{"formula": "non-crystalline In-Ga oxide of metal composition In:Ga = 1:5", "case": "108 O atoms, no defects, quench #5", "xc": "r²SCAN", "remark": "not checked against measurements; a learned potential made the glass", "standard deviation over atoms of the initial-state O 1s shift [eV]": 0.36, "lowest initial-state O 1s binding-energy shift (relative to their mean) [eV]": -0.90, "highest initial-state O 1s binding-energy shift (relative to their mean) [eV]": 0.70}
{"formula": "Ga2O3 (amorphous)", "case": "108 O atoms, no defects, quench #5", "xc": "r²SCAN", "remark": "not checked against measurements; a learned potential made the glass", "standard deviation over atoms of the initial-state O 1s shift [eV]": 0.41, "lowest initial-state O 1s binding-energy shift (relative to their mean) [eV]": -1.09, "highest initial-state O 1s binding-energy shift (relative to their mean) [eV]": 1.30}